Within DFT-PBEsol, Gd2BiO2 (space group I4/mmm) (-2% biaxial strain in the (001) plane) is found to have a strain perpendicular to the (001) plane of 1.392 %.
Within DFT-r2SCAN, RuCaO4 (space group I4_1/amd, #141) (-3% biaxial strain in the (001) plane) is found to have a strain perpendicular to the (001) plane of 2.032 %.